Simulation summary

Pt2ZnGa2Ge (Pnma, orthorhombic) | r2SCAN | ratio of the second-greatest to the greatest of the three principal plasma energies: 0.95 | share of sunlight that a flat surface absorbs: 24 % | transmittance of daylight through a film 10 nm thick: 47 % | plasmonic quality −ε1/ε2 at 800 nm: 2.45 | reflectance at 800 nm: 87 % | contrast of the reflectance between polarisations at 800 nm: 3 points
Sr21La6O26 (Fm-3m, cubic) | r2SCAN (remark: only rough, in a semimetal) | ratio of the second-greatest to the greatest of the three principal plasma energies: 1
TiMoRe2 (R3m) | r2SCAN | ratio of the second-greatest to the greatest of the three principal plasma energies: 1 | share of sunlight that a flat surface absorbs: 35 % | transmittance of daylight through a film 10 nm thick: 16 % | plasmonic quality −ε1/ε2 at 633 nm: 0.03 | reflectance at 633 nm: 60 % | contrast of the reflectance between polarisations at 633 nm: 0 points
CuAl4 (P4/nmm, tetragonal) | r2SCAN | ratio of the second-greatest to the greatest of the three principal plasma energies: 1 | share of sunlight that a flat surface absorbs: 19 % | transmittance of daylight through a film 10 nm thick: 14 % | plasmonic quality −ε1/ε2 at 350 nm: 1.42 | reflectance at 350 nm: 76 % | contrast of the reflectance between polarisations at 350 nm: 0 points
Ca3Al4 (Immm, orthorhombic) | r2SCAN | ratio of the second-greatest to the greatest of the three principal plasma energies: 0.59 | share of sunlight that a flat surface absorbs: 38 % | plasmonic quality −ε1/ε2 at 1064 nm: 0.00 | reflectance at 1064 nm: 61 % | contrast of the reflectance between polarisations at 1064 nm: 37 points
CaNd3Sc4Te8 (P6_3mc, hexagonal) | r2SCAN | ratio of the second-greatest to the greatest of the three principal plasma energies: 1 | share of sunlight that a flat surface absorbs: 55 % | transmittance of daylight through a film 10 nm thick: 71 % | plasmonic quality −ε1/ε2 at 633 nm: 0.29 | reflectance at 633 nm: 34 % | contrast of the reflectance between polarisations at 633 nm: 22 points
CaAl3 (Pm-3m, cubic) | r2SCAN | ratio of the second-greatest to the greatest of the three principal plasma energies: 1 | share of sunlight that a flat surface absorbs: 29 % | transmittance of daylight through a film 10 nm thick: 9 % | plasmonic quality −ε1/ε2 at 350 nm: 1.60 | reflectance at 350 nm: 74 % | contrast of the reflectance between polarisations at 350 nm: 0 points
Ag2ZnIn7 (I4/mmm, tetragonal) | r2SCAN | ratio of the second-greatest to the greatest of the three principal plasma energies: 0.91 | share of sunlight that a flat surface absorbs: 16 % | transmittance of daylight through a film 10 nm thick: 15 % | plasmonic quality −ε1/ε2 at 633 nm: 1.38 | reflectance at 633 nm: 82 % | contrast of the reflectance between polarisations at 633 nm: 1 points
InSn4Sb7 (P3m1, trigonal) | r²SCAN+rVV10 | ratio of the second-greatest to the greatest of the three principal plasma energies: 1 | share of sunlight that a flat surface absorbs: 53 % | transmittance of daylight through a film 10 nm thick: 21 % | plasmonic quality −ε1/ε2 at 633 nm: 0.00 | reflectance at 633 nm: 47 % | contrast of the reflectance between polarisations at 633 nm: 5 points
Ni2RhIr2 (Immm, orthorhombic) | r2SCAN | ratio of the second-greatest to the greatest of the three principal plasma energies: 0.84 | share of sunlight that a flat surface absorbs: 23 % | transmittance of daylight through a film 10 nm thick: 11 % | plasmonic quality −ε1/ε2 at 633 nm: 0.67 | reflectance at 633 nm: 76 % | contrast of the reflectance between polarisations at 633 nm: 2 points
LiTiO2 (I41/amd) | r2SCAN | ratio of the second-greatest to the greatest of the three principal plasma energies: 0.89 | share of sunlight that a flat surface absorbs: 44 % | transmittance of daylight through a film 10 nm thick: 77 % | plasmonic quality −ε1/ε2 at 633 nm: 0.78 | reflectance at 633 nm: 68 % | mean ε2 of the transitions between bands from 800 to 2500 nm: 20.2
Pd7Te3 (C2/m, monoclinic) | r2SCAN | ratio of the second-greatest to the greatest of the three principal plasma energies: 0.90 | share of sunlight that a flat surface absorbs: 38 % | transmittance of daylight through a film 10 nm thick: 27 % | plasmonic quality −ε1/ε2 at 633 nm: 0.29 | reflectance at 633 nm: 59 % | contrast of the reflectance between polarisations at 633 nm: 8 points